Within WC, the (10-10) surface plane of CoPd (space group P-3m1) (film thickness 6.8 Å) (remark: doubtful: it includes the strain energy of another functional's geometry) is found to have a surface energy per unit area of 2.23 J m-2.
W2IrRh (space group P4/mmm) was studied in PET-OMat-S (machine-learned potential) (remark: without LO-TO splitting), where its highest-frequency Γ mode without LO–TO splitting equals 187 1/cm.
TaTe4I (space group P-1) was studied in rev-vdW-DF2, where its enthalpy of formation equals -0.34 eV per atom.
Within DFT-HSE06, cadmium on the gold site (CdAu) (next to 4 Ag, 2 Au and 6 Zn) in Au5Ag2Zn5 (space group C2/m) (on 1 of 15 sublattice sites) is found to have a substitutional energy of 0.42 eV.
YAl4Sn (space group F-43m) was studied in DFT-r2SCAN, where its lattice constant a equals 7.811 Å.
Within DFT-HSE06, Pd2CuAl (space group Pmmm) is found to have a cell volume per atom of 13.7 A^3/atom.
Within DFT-r2SCAN, a film with its surfaces parallel to the (001) planes of Tm (around 8 angstroms thick, outermost thulium swapped out for lanthanum) (remark: doubtful: the cell isn't fully relaxed) is found to have an electron work function of 2.82 eV.
Within r2SCAN+rVV10, cobalt on the palladium site (CoPd) in MgTiPdIn (space group P4mm) (25% Co-doped) is found to have a DOS within ~0.4 eV of E_F of 0.601 states/eV per atom.
Within DFT (LDA), C15 TiCo2 is found to have a DOS within ~0.4 eV of E_F of 1.407 states/eV per atom.
The (110) surface plane of LaPd2Sn2 (space group C2/m) (film thickness 13.0 Å) was studied in r2SCAN+SOC, where its calculated bandgap energy equals 0.00 eV.
A neutral O interstitial in Y2CN2O2 (space group P63/mmc) (42-atom cell, from the pure elements) was studied in DFT-HSE06, where its energy of formation equals 0.83 eV.
A neutral missing cadmium atom (VCd) (next to 4 Te) in Cd6STe5 (space group C222) (24-atom host supercell) was studied in B1WC (remark: doubtful), where its calculated max. energy gap near E_F equals 0.845 eV, its cell spin magnetic moment equals 2 μ_B and its highest spin magnetic moment among all atomic sites equals 0.308 μ_B.
Within SCAN+rVV10, a sheet of VTeSe4 is found to have an ionisation energy of 5.18 eV.
CuMo7N8 (space group P3m1) (pair in the close arrangement) was studied in DFT-r2SCAN, where its DOS within ~0.4 eV of E_F equals 0.357 states/eV per atom and its pair interaction energy (negative = attractive) equals -0.391 eV.
The (100) surface of U2Pt2In (space group P4/mbm) (11.5 Å film) was studied in DFT-PBEsol (remark: not the ground state), where its surface energy per unit area equals 1.83 J m-2.
Within optPBE-vdW, antimony on the tin site (SbSn) in Cu2ZnSnSe4 (space group I-42m) (on 1 of 4 sublattice sites) is found to have a substitutional energy of 0.94 eV.
Within DFT-HSE06, the (010) surface plane of Sr2AgAl (space group P21/m) (film thickness 11.6 Å) is found to have an electron work function of 2.71 eV.
Within DFT (LDA), a neutral Al-on-Mo antisite in WMo2Al (space group Fm-3m) (32-atom cell) is found to have a DOS within ~0.4 eV of E_F of 0.866 states/eV per atom.
Within DFT-PBEsol, gold on the cadmium site (AuCd) in MgCdHg2Te4 (space group P-42m) (on 1 of 4 sublattice sites) is found to have a calculated HOMO-LUMO energy gap ΔE_HL of 0.000 eV.
The (100) surface plane of ordered PbSe0.5Te0.5 (space group Pmn21) (film thickness 4.5 Å) was studied in DFT-HSE06, where its surface energy per unit area equals 0.17 J m-2.
211 MAX phase Ti2AlC was studied in DFT-r2SCAN, where its DOS within ~0.4 eV of E_F equals 0.363 states/eV per atom.
Within WC, Ca4MgCdP2As2 (space group Cm) (remark: doubtful: it includes the strain energy of another functional's geometry) is found to have a ΔE_mix vs. Cmc21 Ca2MgPAs and Cmc21 Ca2CdPAs of 0.202 meV/atom.
A neutral Sn-on-Pb antisite (site 1 of 2) in Pb3Sn3S4Se2 (space group P-1) (36-atom cell) was studied in DFT-HSE06 (remark: doubtful: the cells may differ in a second way, such as a distortion that only some of them made, so their differences needn't come from the stated change), where its calculated max. energy gap near E_F equals 0.344 eV and its calculated HOMO-LUMO energy gap ΔE_HL equals 0.344 eV.
Gallium on the zinc site (GaZn) (site 1 of 2) in MgBeZn2Te4 (space group P3m1) (on 1 of 8 sublattice sites) was studied in DD-RSH-CAM (remark: doubtful), where its calculated max. energy gap near E_F equals 1.246 eV, its cell spin magnetic moment equals 0.500 μ_B and its highest spin magnetic moment among all atomic sites equals 0.129 μ_B.
Si substituting for P (site 4 of 6) in In6AlP6As (space group P1) (1 in 12) was studied in DFT (LDA) (remark: doubtful: it includes the strain energy of another functional's geometry), where its substitutional energy equals 1.87 eV.
Ti2W2CrMoCo10 (space group Imm2) was studied in SevenNet-l3i5 (machine-learned potential), where its bulk elastic modulus equals 223 GPa.
A neutral missing barium atom (VBa) in BaClBr (space group Pnma) (24-atom simulation cell, with respect to the elemental phases) was studied in DFT-r2SCAN, where its energy of formation equals 8.79 eV.
HfTiSnSe2S4 (space group Cm) was studied in HSE06+D3, where its mean bond length at the S site for 3-fold coordination equals 2.502 Å and its mean bond length at the Se site for 3-fold coordination equals 2.656 Å.
The (110) surface of LaGaSe2 (space group Cmcm) (8.2 Å film) was studied in DFT-HSE06 (remark: doubtful), where its calculated direct gap E_g,dir equals 0.340 eV.
The (110) surface plane of Hf2TaIr (space group P4/mmm) (film thickness 4.6 Å) was studied in r2SCAN+rVV10, where its electron work function equals 4.18 eV.
SrZn2Sn2 (space group P21/m) was studied in DFT-r2SCAN, where its DOS within ~0.2 eV of E_F equals 0.196 states/eV per atom.
Within DFT-HSE06, TaIr8Al27 (space group R3m) (far pair) (remark: doubtful: it includes the strain energy of another functional's geometry) is found to have a pair interaction energy (negative = attractive) of 0.657 eV.